First-principles data

a Ge vacancy near the interface of SiO2 on Si0.75Ge0.25(110) strained to Si, 8.7 Å into the Si0.75Ge0.25 from interface 1, at a site bonded to 2 Ge + 2 Si
functional: HSE06
remark: one site in one model; one charge is only metastable; this method missed its lab check
thermodynamic charge transition level ε(+2/+1) referenced to the Si<sub>0.75</sub>Ge<sub>0.25</sub> valence band maximum: -0.32 eV
trap depth below the Si<sub>0.75</sub>Ge<sub>0.25</sub> conduction band edge, +2/+1 transition: 1.21 eV
(+2/+1) charge transition level above the VBM of amorphous SiO<sub>2</sub>: 3.51 eV
energy from the +2/+1 transition level up to the amorphous SiO<sub>2</sub> CBM: 3.96 eV
thermodynamic charge transition level ε(+1/0) referenced to the Si<sub>0.75</sub>Ge<sub>0.25</sub> valence band maximum: -0.18 eV
trap depth below the Si<sub>0.75</sub>Ge<sub>0.25</sub> conduction band edge, +1/0 transition: 1.07 eV